{"compound": "cubic CaCd₃", "space_group": "Pm3̄m, no. 221", "method": "revPBE", "computed bandgap [eV]": 0.00}